{"compound": "CaAl9TiO15(BO3)", "space_group": "P63/m", "method": "r²SCAN", "total magnetic moment per atom [μB/atom]": 0.00}